First-principles data

| compound | symmetry | case | method | remark | result |
|---|---|---|---|---|---|
| C₄H₁₂I₄N₂ | P-1 | at 3 GPa | rVV10 | - | hole effective mass (harmonic mean over directions) 1.207 m₀ |
| FeRuPt₄Ni₄ | P4mm | +0.75% biaxial strain in the (110) plane | r²SCAN | - | theoretical band gap 0.00 eV |
| LiYbSe₂ | R-3m | on the lattice of LiYbS2 | GGA-PBEsol | - | average nearest-neighbor distance 2.635 angstrom; avg. NN distance at the Se site (6 neighbors) 2.662 angstrom |
| Ge₆H₁₂N₃OP | R3m | - | rVV10 | - | mean atomic volume 13.3 Å³ per atom |
| Pt3Cu7 | Cm | - | EAM (force field) | - | bulk modulus 144 GPa |
| CsNa₂PSe₄ | I-42m | - | r²SCAN | without LO-TO splitting | highest phonon wavenumber at q = 0 (without LO–TO splitting) 423 cm-1 |
| Ge₃Si₂C | P3m1 | - | GGA-PBEsol | - | mean atomic volume 17.9 Å³ per atom |
| C₃Si | Pmma | +3% biaxial strain in the (001) plane | HSE06 | - | theoretical smallest valence-to-conduction band gap at the same k-point 1.679 eV; strain energy per atom 27.53 meV per atom; half-trace of the in-plane stress tensor (compression negative) 17.83 GPa |